Simulation summary

When interstitial Fe in alpha-Al2O3 (R-3c) (charge -1, spin 1/2, about C1 symmetry, nucleus: Al with 4 O at 1.79 to 2.04 Å and 1 Fe at 2.16 Å, 2.16 Å from the atom with the most spin) is calculated with PBEsol on HSE06 geometries (remark: this charge is never the stable one; the isotropic part lacks core polarization), the isotropic ²⁷Al hyperfine coupling a is -142 MHz and the axial ²⁷Al hyperfine coupling b (A∥ = a + 2b) is -3.07 MHz.
When gaseous IrOCl4 (name: tetrachlorooxoiridium) is calculated with binary-encounter-Bethe (BEB) theory on Hartree-Fock orbitals with an ωB97M-V threshold (remark: not checked against measurements; its ionization threshold is unsure; Hartree-Fock's electronic state may differ from DFT's), the total electron-impact ionization cross section at 12 eV is 0.328 Å², the total electron-impact ionization cross section at 15 eV is 1.90 Å², the total electron-impact ionization cross section at 20 eV is 5.64 Å², the total electron-impact ionization cross section at 30 eV is 11.2 Å², the total electron-impact ionization cross section at 50 eV is 16.1 Å² and the total electron-impact ionization cross section at 70 eV is 17.2 Å².
When an isolated pair of neutral Nb and Tc atoms (lowest electronic state found, the interaction energy over the bare nuclei's repulsion) is calculated with scalar-relativistic r²SCAN (remark: not checked against measurements; r2SCAN's free Tc atom has a configuration that isn't the lowest in CCSD(T)), the screening function (1 Å apart) is 0.00695, the screening function (1.1 Å apart) is 0.00445, the screening function (1.2 Å apart) is 0.00278, the screening function (1.3 Å apart) is 0.00164, the screening function (1.4 Å apart) is 0.000866 and the screening function (1.5 Å apart) is 0.000350.
We ran PBE0-D3(BJ) on r²SCAN+rVV10 geometries on the reaction Ge-O + HF → Ge-F + H-O of one molecule with one Ge-O bond in vitreous GeO2 (breaking one 1.76 Å bond, chosen for its low saddle-point energy, between an attacked Ge with 4 O ligands and a leaving O linking 2 Ge at an angle of 110°) (remark: the same calculation in r2SCAN+rVV10 missed its lab check on reaction energies; a learned potential made the glass; the attacked bond doesn't fully break) and found that its reaction energy (from the free gas and the empty glass, negative if favourable) is -0.42 eV.
We ran r2SCAN on an In atom (bonded to 6 O; 3.94 Å from the defect) at interstitial H (charge -1; as a hydroxyl; nearest metals Ga at 2.4 Å, Zn at 2.7 Å, Ga at 2.8 Å, Zn at 2.8 Å and Zn at 3.0 Å) in amorphous In-Ga-Zn oxide (In:Ga:Zn = 3:1:1) (remark: not checked against measurements; a learned potential made the glass; it may ionize in a larger cell; metals trap two of the electrons, and in HSE06 such forms are almost never as stable as charge +1; includes a lasting rearrangement of the glass; without the cell's charged background, about 0.2 eV higher per unit of positive charge; with the core hole its sign may differ) and found that its initial-state In 1s binding-energy shift (relative to its element's mean in the defect-free film) is 0.07 eV and its initial-state In 1s binding-energy shift (relative to the same atom without the defect) is 0.14 eV.
We ran PBEsol on wurtzite GaN alloyed with Zn and Zr at 16.7% and 16.7% of the cation sites, respectively ((0001)-oriented film at -2% biaxial strain, single Ga32Zn8Zr8N48 special quasirandom structure, monodomain) (remark: the same calculation in r2SCAN+rVV10 missed its lab check) and found that its piezoelectric constant d33,f of a clamped film (along its normal) is 3.99 pm/V.
When the gas-phase dissociation SnCl4(OMe2)⁺ (in loosely held pieces) → SnCl4 + Me2O⁺ is calculated with ωB97M-V//ωB97X-D3(BJ) (remark: not checked against measurements), the dissociation energy at 0 K is 0.33 eV.
When gas-phase dissociative attachment (e + In(OAc)2 → OAc⁻ + In(OAc)) is calculated with r²SCAN-D4//ωB97X-D3(BJ) (remark: not checked against measurements), the thermochemical threshold energy at 0 K is -0.83 eV.
We ran transition-state theory on ωB97M-V//PBE0-D3(BJ) on the gas-phase reaction BMe2(StBu) → BMe2(SH) + Me2C=CH2 (remark: not checked against measurements) and found that its log10 of the high-pressure rate constant in s⁻¹ (200 °C) is -13.2, its log10 of the high-pressure rate constant in s⁻¹ (300 °C) is -8.4 and its log10 of the high-pressure rate constant in s⁻¹ (400 °C) is -5.0.
We ran r²SCAN+rVV10 on a free-standing Hf0.5Zr0.5O2 slab (parent phase: tetragonal P42/nmc, orientation: (100), cation layers: 8) (Miller indices referred to a 3.6 × 3.6 × 5.2 Å cell, alternating Hf and Zr planes, 1×2 supercell, clean surfaces) (remark: not checked against measurements; the film left that phase as it relaxed, and what it became depends on the search) and found that its excess stress per face along the cell's 5.18 Å edge (positive if tensile) is -6.97 N/m, its excess stress per face perpendicular to the cell's 5.18 Å edge (positive if tensile) is 9.73 N/m and its magnitude of the shear excess stress per face along the cell's 5.18 Å edge is 0.03 N/m.
We ran optB88-vdW//rev-vdW-DF2 on Ta(CH3)3Cl adsorbed on the N-terminated (10-11) surface of ε-TaN (remark: the same calculation in rev-vdW-DF2 missed its lab check; some starts fell apart, so it may be short-lived) and found that its formation energy (against Ta(s), CH4(g), HCl(g) and H2(g)) is -1.69 eV.
When La on Si's site in β-Si3N4 (P63/m) (charge -1, La relaxed off the site, like an interstitial beside a vacancy, no free-carrier scattering, 1e20 defects/cm³, averaged over directions) is calculated with HSE06 (partly with r²SCAN force constants) + T-matrix and Boltzmann transport (remark: the same calculation in r2SCAN missed its lab check on dopants that give free carriers; the defect's scattering is probably a little low; this method makes the pure crystal's conductivity far too high), the added thermal resistivity at 300 K is 13 m K/kW.
When the MgF⁺ + F + 2e⁻ channel in electron ionization of gaseous MgF2 is calculated with PBE0-D3(BJ)//ωB97X-D3(BJ) (remark: not checked against measurements), the thermochemical threshold energy at 0 K is 13.70 eV.
When HfCl4 adsorbed on a full inhibitor layer of 1-hexyne (bound by BuCCH → C6H9* + ½ H2; 5.4 per nm²) on clean tungsten (110) surface (A = 1.48 nm² per cell) is calculated with r²SCAN+rVV10 (remark: not checked against measurements), the molecular adsorption energy (negative if bound) is -0.44 eV.
When Hf_i in monoclinic HfO2 (charge -1, spin 1/2, about C1 symmetry, nucleus: Hf with 7 O at 2.12 to 2.28 Å and 1 Hf at 2.65 Å, 2.65 Å from the atom with the most spin) is calculated with PBEsol on HSE06 geometries, the net spin on the atom (in its Voronoi cell) is 0.175 electrons.
When gaseous AgO⁺ (triplet, cation of: silver monoxide) is calculated with ωB97X-D3(BJ), the zero-point energy is 0.012 eV and the harmonic wavenumber is 187 cm-1.
We ran r2SCAN on tetragonal (P42/nmc) HfO2 with Dy on 6.25% of the cation sites and compensating vacancies on 1.56% of the O sites (stress-free, one quasi-random Hf30Dy2O63 cell) (remark: the same calculation in r2SCAN+rVV10 missed its lab check; the tetragonal cell has distorted in this method) and found that its energy relative to the polar Pca21 phase is 38.7 meV per formula unit.
When initially clean Cu(100) after adsorption of 11.8 Cl atoms per nm² (surface area of 1.01 nm² per cell) is calculated with rev-vdW-DF2//r²SCAN+rVV10 (remark: a rebuilt layer, which a real surface needn't reach; r2SCAN+rVV10 missed its lab check on level shifts), the work function is 5.94 eV and the change in work function from the unmodified surface is 1.18 eV.
We ran LAK + defect scattering theory on Ni on Ag's site in Ag (Fm-3m) and found that its residual resistivity in the dilute limit is 0.639 μΩ cm per at.%.
We ran harmonic transition-state theory on RPBE//rev-vdW-DF2 on the reaction CO* → C* + O* on Al/Ni-terminated NiAl(110) precovered with 8.5 CO per nm² (in-plane cell area 0.94 nm²) (remark: the barrier may be too high, as the path starts above the reactants' lowest state; the saddle has no imaginary mode on a rigid slab; the surface itself rearranges; the saddle is mainly another motion than the bond's breaking) and found that its log10 of the reaction probability per collision from the gas (300 °C, if the layer doesn't block it) is -24.9.
We ran PBEsol ΔSCF on r²SCAN geometries on a Ti atom (bonded to 5 N at 2.07 to 2.14 Å; 2.2 Å from the defect's centre; 2.3 Å into the electrode from the electrode's outer plane that the polarization points away from) at an N vacancy (3.5 Å into the electrode from the electrode's outer plane that the polarization points towards) in a stack of TiN(111)/orthorhombic Hf0.5Zr0.5O2/TiN(111) stack (remark: atoms' shifts narrowly missed their lab check; one small model of the interface; the stack's own moments are left out) and found that its core-level Ti 2p binding-energy shift (relative to the same atom without the defect) is -0.30 eV, its initial-state part of the Ti 2p shift (relative to the same atom without the defect) is -0.34 eV and its final-state (screening) part of the Ti 2p shift (relative to the same atom without the defect) is 0.04 eV.
We ran PBE0-D3(BJ)//ωB97X-D3(BJ) on the dissociation of gaseous MoF4(NH2) into MoF4 and NH2 (remark: not checked against measurements) and found that its bond dissociation energy at 0 K is 2.94 eV.
When reacted SiH2I2 (split into HISi (on O and Ru), H (on Ru) and I (on Ru)) on (2×2)-O/Ru(0001) (0.25 ML, hcp hollow) (surface coverage 0.99 nm⁻²) is calculated with r²SCAN on r²SCAN+rVV10 geometries (remark: other products may be lower), the work function with the adsorbate is 4.94 eV.
When the tetragonal (P42/nmc) phase of Hf0.5Zr0.5O2 with cation-site La on 3.12% of cation sites and anion-site F on 1.56% of anion sites (fully relaxed Zr16Hf15LaO63F supercell, one special quasi-random structure) is calculated with r²SCAN+rVV10, the density is 8.158 g/cm³ and the effective polar phonon frequency is 172 cm-1.